Calculated properties

We ran r2SCAN on Ag substituting for Mg in MgMnP (P4/nmm) (1 in 8) and found that its lattice constant a is 3.711 Å, its lattice parameter c is 6.314 Å, its average nearest-neighbor distance at the 9-coordinate dopant site is 2.832 Å and its change in average atomic volume is -0.116 %.